{"formula": "adsorbed N2O on Si(111):CH3 with every surface Si site bearing one CH3", "case": "coverage 0.87 per nm², reacted: CH3N2O (with CH3 from the surface, on Si)", "xc": "RPBE-D3//r²SCAN+rVV10", "remark": "not checked against measurements; other products may be lower", "reactive adsorption energy E_ads vs. gas-phase adsorbate (more negative = stronger binding) [eV]": -0.08}
{"formula": "zinc-blende Si0.5Ge0.5", "case": "Fe_i, an ordered alloy, charge 0, spin 1, about Td symmetry, nucleus: Fe with 4 Si at 2.41 to 2.42 Å and 6 Ge at 2.80 to 2.81 Å, part of the defect and with the most spin", "xc": "r²SCAN on HSE06 geometries", "remark": "transition-metal guests' couplings missed their lab check; the orbital term is left out, and may be large", "A_iso(⁵⁷Fe) [MHz]": -13.6, "⁵⁷Fe dipolar hyperfine parameter A_dip (A∥ = A_iso + 2A_dip) [MHz]": 0.00}
{"formula": "SiO2 on (001) silicon (model 2)", "case": "Si dangling bond (backed by three Si, a centre of the Pb family) near the interface, Si side of interface 2, d = 1.3 Å", "xc": "HISS", "remark": "one site in one model; shallow levels aren't counted", "energetically favored charge state with E_F at the VBM of silicon [e]": 0.00, "stable charge state with the Fermi level at the conduction band minimum of Si [e]": -1}
{"formula": "bare α-Al2O3(0001)", "case": "ordered monolayer of the phosphonic acid C12H11O3P (R-PO(OH)2 → RPO3H* + H*, R = biphenyl-4-yl, H* on a surface anion), 5.11 molecules per nm², 2 per cell", "xc": "r²SCAN+rVV10 on rev-vdW-DF2 geometries", "remark": "not checked against measurements; protons moved, so the layer isn't quite the equation's product; includes a rearrangement of the surface", "monolayer formation energy per molecule from the uncoated substrate and the vapor (negative values favorable) [eV]": -4.36}
{"formula": "amorphous In-Ga-Zn-O (In:Ga:Zn = 1:3:6)", "case": "In atom (bonded to 5 O; 3.96 Å from the defect) at an O vacancy holding one H (charge -1; as H on metal; the missing O was bonded to 1 Ga and 2 Zn; nearest metals Ga at 1.5 Å, Zn at 1.7 Å, Zn at 1.8 Å, Zn at 2.7 Å and Ga at 3.3 Å)", "xc": "r²SCAN", "remark": "such values missed their lab check, which had only other elements; a learned potential made the glass; metals trap two of the electrons, and in HSE06 such forms are almost never as stable as charge +1", "nuclear quadrupole interaction constant C_Q(¹¹⁵In) [MHz]": 194, "electric-field-gradient (EFG) asymmetry η": 0.73}
{"formula": "bare (010) surface of β-Ga2O3", "case": "reaction GaCl3(py)* + pyridine(g) → GaCl3(py)2* (py = pyridine) at a top Ga atom (originally bonded to 3 O), cell area 1.37 nm²", "xc": "ωB97M-V//r²SCAN+rVV10", "remark": "not checked against measurements; a state may be metastable; crowded by its periodic images; the surface is metastable, as it has a lower form", "ligand uptake energy (negative = exothermic) [eV]": -0.61}
{"formula": "gas-phase reaction e + Ni(PF3) → PF3⁺ + Ni + 2e", "xc": "PBE0-D3(BJ)//ωB97X-D3(BJ)", "remark": "not checked against measurements; the double hybrid and the other functionals disagree", "minimum energy thermochemically required for the reaction at 0 K [eV]": 12.28}
{"formula": "a-Si3N4 surface at coverages of 4.3 nm⁻² for NH2 and 4.3 nm⁻² for NH", "case": "surface N atom (bonded to 2 H and Si, and to Si of the adsorbate; 0.9 Å below the adsorbate-free surface's top heavy atom) beside intact adsorbed SiF4, adsorbed at an areal density of 0.86/nm²", "xc": "r²SCAN on r²SCAN+rVV10 geometries", "remark": "one small patch, and a learned potential made the glass; the surface is metastable, as it has a lower form; at best metastable, as a reacted form is lower", "Bader atomic charge q(N) in the electronic ground state [e]": -1.66, "atoms-in-molecules (AIM) charge on N with the core vacancy present and its charge counted [e]": -1.48}
{"formula": "amorphous InGaZnO4", "case": "O atom (bonded to 2 In and 1 Zn at 1.90 to 2.19 Å), defect-free, quenched sample 2", "xc": "HSE06 on r²SCAN geometries", "remark": "such values missed their lab check; a learned potential made the glass", "¹⁷O QCC (C_Q) [MHz]": 4.00}
{"formula": "amorphous In-Ga-Zn-O (In:Ga:Zn = 2:1:1)", "case": "O atom (of a hydroxyl; neighbours Ga at 1.93 Å (which has 4 O), Zn at 2.01 Å (5 O), In at 2.30 Å (6 O); H at 0.974 Å; 0.97 Å from the defect) at interstitial H (charge -1; as a hydroxyl; nearest metals Ga at 2.3 Å, Zn at 2.5 Å, In at 2.7 Å, In at 2.8 Å and Zn at 2.8 Å)", "xc": "r²SCAN", "remark": "not checked against measurements; a learned potential made the glass; it may ionize in a larger cell; metals trap two of the electrons, and in HSE06 such forms are almost never as stable as charge +1; includes a lasting rearrangement of the glass; without the cell's charged background, about 0.2 eV higher per unit of positive charge; with the core hole its sign may differ", "initial-state O 1s core-level binding energy shift relative to the O average in the defect-free film [eV]": 1.68, "ΔE_B(O 1s, initial state) with respect to the same site in the defect-free cell [eV]": 2.06}
{"formula": "gaseous Ta(OMe)2", "case": "name: dimethoxotantalum", "xc": "ωB97X-D3(BJ)", "remark": "a ground state's spin is unsure", "center-to-ligand Ta-O separation [Å]": 1.867, "O–Ta–O angle [degrees]": 179}
{"formula": "HF-assisted Ge-Si hydrolysis step in aqueous etching of SiGe (modeled by the Ge(SiH3)(OH)2-SiH3 cluster)", "case": "adduct-free direct alternative to the lowest reaction path identified, at 1 M etchant with 3 more explicit waters", "xc": "PBE0-D3(BJ)/SMD//B3LYP-D4", "remark": "this method missed its lab check; ωB97M-V's barriers for Ge and SiGe are far above those from measured etch rates", "effective activation Gibbs energy at 25 °C (maximum rise above the lowest preceding minimum, reactants included) [kJ/mol]": 158.9}
{"formula": "an isolated pair of neutral Kr and I atoms", "case": "lowest electronic state found, head-on collision, by centre-of-mass energy", "xc": "scalar-relativistic Hartree-Fock", "remark": "not checked against measurements", "r_min at 1000 eV [Å]": 0.695, "r_min at 3000 eV [Å]": 0.4861}
{"formula": "F⁻ production by DEA to gas-phase SnFCl with SnCl as the neutral fragment", "xc": "PBE0-D3(BJ)//ωB97X-D3(BJ)", "remark": "not checked against measurements", "minimum energy thermochemically required for the reaction at 0 K [eV]": 1.74}
{"formula": "electron-impact ion-pair formation from gas-phase WO2(NH2) giving WO(NH2)⁺ and O⁻", "xc": "r²SCAN-D4//ωB97X-D3(BJ)", "remark": "not checked against measurements; a ground state's spin is unsure", "minimum energy thermochemically required for the reaction at 0 K [eV]": 13.80}
{"formula": "gaseous Ru(CO)4(PH3)", "case": "name: tetracarbonyl(phosphine)ruthenium", "xc": "ωB97M-V//ωB97X-D3(BJ)", "remark": "the ion is at best metastable", "contribution of carbon 2p atomic orbitals to the molecular orbital holding the excess electron in the relaxed anion [%]": 42, "contribution of oxygen 2p atomic orbitals to the molecular orbital holding the excess electron in the relaxed anion [%]": 22, "contribution of ruthenium 4d atomic orbitals to the molecular orbital holding the excess electron in the relaxed anion [%]": 16, "contribution of carbon 2s atomic orbitals to the molecular orbital holding the excess electron in the relaxed anion [%]": 8, "residual weight of the relaxed anion's extra-electron orbital after projecting out the occupied free-atom shells [%]": 5, "r_rms (added-electron orbital, anion at its optimized geometry) [Å]": 2.0}